r2SCAN+rVV10 run on Ag4Cu(110) slab (P4/mmm), 8.0 Å film finished: work function = 4.36 eV
MS1 run on Mg2Au3Bi (P4/mmm), (110) surface, 9.4 Å film finished: work function = 4.13 eV
rev-vdW-DF2 run on Hf2VS2Se4 (Cm), sheet, 2 layers finished: work function = 5.73 eV
DFT (PBEsol) run on Ti4AgZn(110) slab (P4/mmm), 6.2 Å film finished: work function = 4.22 eV
r2SCAN+rVV10 run on TiNi2CuAl2 (Amm2), (010) surface, 6.3 Å film finished: work function = 4.63 eV
DFT (r2SCAN) run on FeRhNi2(100) slab (I4/mmm), 7.1 Å film finished: work function = 4.60 eV
HISS run on Ba3LaAg4 (P4/mmm), (110) surface, 5.6 Å film finished: work function = 2.40 eV
hybrid DFT (HSE06) run on Pd5Au2Zn2 (C2/m), (010) surface, 4.0 Å film finished: work function = 4.97 eV
DFT (LDA) run on Y3CoTe (P21/m), (110) surface, 10.4 Å film finished: work function = 3.45 eV
DFT (r2SCAN) run on CoNi2Zn(110) slab (P4/mmm), 3.6 Å film finished: work function = 4.61 eV
optB86b-vdW run on PtNiF2(11-20) slab (R-3m), 8.4 Å film finished: work function = 5.24 eV
DFT (r2SCAN) run on Au2Cu2Sn3Bi (P3m1), (11-20) surface, 6.4 Å film finished: work function = 4.36 eV
HSE06+D3(BJ) run on V2Sn2S3Se5 (Cm), sheet, 1 layer (remark: doubtful: this k-mesh is coarse for a metal) finished: work function = 6.19 eV
DFT (r2SCAN) run on AlSnS2(100) slab (I4/mcm), 15.6 Å film (remark: doubtful) finished: work function = 4.45 eV
optB88-vdW run on Pt2AuTe3 (P-3m1), (0001) surface, 5.1 Å film (remark: doubtful) finished: work function = 5.10 eV
mTASK run on HfSbS4 (C2/m), 2D sheet, 2 layers (remark: doubtful) finished: work function = 5.69 eV